Calculated properties

A (100) slab of Pd$_{3}$Ni [#139] (d$_{slab}$ = 5.7 Å) was studied in HSE03, where its calculated band-gap energy equals 0.00 eV.